First-principles data

- B-Nb₂O₅ in No. 15, Ca-on-Nb substitution (Ca_Nb): DD-RSH-CAM (remark: this charge state isn't settled) displacement of Ca from the lattice site in charge state -1 0.07 angstrom